When vacancy-assisted Na migration in hexagonal Ru (P6$_{3}$/mmc, No. 194) (on Ru's site, paired with a vacancy of Ru) is calculated with PBEsol on r²SCAN geometries (remark: not checked against measurements), the migration barrier (in all three dimensions) is 2.32 eV, the top of the highest hop in which the guest moves (above the lowest guest-vacancy pair) is 0.42 eV and the solute-vacancy binding energy (positive if they attract) is 0.52 eV.